Simulation summary

Crystal & Space group & Method & Result \\
\hline
CuNiSeS & R3m & r²SCAN & quadrupole coupling size (S) 0.850 MHz; highest NQR line (S) 0.489 MHz \\
CaMnSi & P4/nmm & r²SCAN+rVV10 & quadrupole coupling size (Mn) 13.1 MHz; highest NQR line (Mn) 3.92 MHz; field gradient Vzz (Si) 0.58 ×10²¹ V/m²; field gradient's asymmetry (Si) 0.00 \\
Eu(SO4)Cl & P21/c & r²SCAN & quadrupole coupling size (Cl) 9.52 MHz; highest NQR line (Cl) 5.00 MHz \\
Sc2ZrCo9 & R-3m & r²SCAN & quadrupole coupling size (Zr) 35.6 MHz; highest NQR line (Zr) 10.7 MHz \\
NaMnInCl6 & P42nm & r²SCAN+U+rVV10 & quadrupole coupling size (Mn) 7.20 MHz; highest NQR line (Mn) 2.00 MHz; field gradient Vzz (In) -2.21 ×10²¹ V/m²; field gradient's asymmetry (In) 0.77; quadrupole coupling size (In) 41.2 MHz; highest NQR line (In) 6.53 MHz \\
TiMnSi & P-62m & r²SCAN & quadrupole coupling size (Mn) 14.3 MHz; highest NQR line (Mn) 4.25 MHz \\
KMnCmWO6 & P21 & r²SCAN+U & quadrupole coupling size (Mn) 5.54 MHz; highest NQR line (Mn) 1.47 MHz; field gradient Vzz (W) 5.12 ×10²¹ V/m²; field gradient's asymmetry (W) 0.68 \\
VGa12Al6 & R-3 & r²SCAN & quadrupole coupling size (Al) 11.0 MHz; highest NQR line (Al) 3.12 MHz \\
Nb2Rh5Ga & Pbam & r²SCAN & quadrupole coupling size (Ga) 15.9 MHz; highest NQR line (Ga) 8.15 MHz \\
Pt3ZnB & C2/m & r²SCAN & quadrupole coupling size (B) 0.255 MHz; highest NQR line (B) 0.130 MHz \\
HfZrCSb & P-6m2 & r²SCAN & quadrupole coupling size (Zr) 9.46 MHz; highest NQR line (Zr) 2.84 MHz; field gradient Vzz (C) 0.09 ×10²¹ V/m²; field gradient's asymmetry (C) 0.00 \\
LaCuAg2 & C2/c & r²SCAN & quadrupole coupling size (Cu) 38.7 MHz; highest NQR line (Cu) 19.4 MHz; field gradient Vzz (Ag) -7.88 ×10²¹ V/m²; field gradient's asymmetry (Ag) 0.36 \\
CaPtBi & P63mc & r²SCAN & quadrupole coupling size (Bi) 275 MHz; highest NQR line (Bi) 45.9 MHz \\
Na2LiPt2O6 & C2/m & r²SCAN & quadrupole coupling size (Li) 0.040 MHz; highest NQR line (Li) 0.020 MHz \\
CaHfNi4Si4 & P4/mmm & r²SCAN & quadrupole coupling size (Hf) 256 MHz; highest NQR line (Hf) 54.9 MHz; field gradient Vzz (Ni) 0.56 ×10²¹ V/m²; field gradient's asymmetry (Ni) 0.72; quadrupole coupling size (Ni) 2.21 MHz; highest NQR line (Ni) 1.20 MHz \\
Hf3Zr3FeTe2 & P-62m & r²SCAN & quadrupole coupling size (Zr) 36.2 MHz; highest NQR line (Zr) 10.0 MHz; field gradient Vzz (Fe) -3.06 ×10²¹ V/m²; field gradient's asymmetry (Fe) 0.39; field gradient Vzz (Te) -8.91 ×10²¹ V/m²; field gradient's asymmetry (Te) 0.08 \\
Ca2MgCu3Ga4 & P-4m2 & r²SCAN & quadrupole coupling size (Mg) 2.95 MHz; highest NQR line (Mg) 0.886 MHz \\
Sr2Zn3AlSn4 & P-4m2 & r²SCAN & quadrupole coupling size (Al) 5.03 MHz; highest NQR line (Al) 1.51 MHz \\
Rb2Mn(SeO4)2·6H2O & P21/c & r²SCAN+U & quadrupole coupling size (Mn) 23.1 MHz; highest NQR line (Mn) 6.73 MHz; field gradient Vzz (Se) -1.57 ×10²¹ V/m²; field gradient's asymmetry (Se) 0.63 \\
CsMnSb & P4/nmm & r²SCAN+rVV10 & quadrupole coupling size (Mn) 14.4 MHz; highest NQR line (Mn) 4.33 MHz; field gradient Vzz (Sb) -1.12 ×10²¹ V/m²; field gradient's asymmetry (Sb) 0.00; quadrupole coupling size (Sb) 14.7 MHz; highest NQR line (Sb) 4.41 MHz \\
Ca2Cu3Si & P63/mmc & r²SCAN & quadrupole coupling size (Cu) 14.2 MHz; highest NQR line (Cu) 7.95 MHz; field gradient Vzz (Si) 1.09 ×10²¹ V/m²; field gradient's asymmetry (Si) 0.00 \\
MgZnIn2 & R-3m & r²SCAN & quadrupole coupling size (Zn) 11.6 MHz; highest NQR line (Zn) 3.47 MHz; field gradient Vzz (In) -13.1 ×10²¹ V/m²; field gradient's asymmetry (In) 0.00; quadrupole coupling size (In) 245 MHz; highest NQR line (In) 40.9 MHz \\
SrAu2GaAl & P4/nmm & r²SCAN & quadrupole coupling size (Ga) 13.1 MHz; highest NQR line (Ga) 6.57 MHz; field gradient Vzz (Al) -0.37 ×10²¹ V/m²; field gradient's asymmetry (Al) 0.00; quadrupole coupling size (Al) 1.31 MHz; highest NQR line (Al) 0.393 MHz \\
Ba8SrMg4H & I4/m & r²SCAN & quadrupole coupling size (Mg) 1.94 MHz; highest NQR line (Mg) 0.567 MHz; field gradient Vzz (H) -0.10 ×10²¹ V/m²; field gradient's asymmetry (H) 0.00; quadrupole coupling size (H) 0.0072 MHz; highest NQR line (H) 0.0054 MHz \\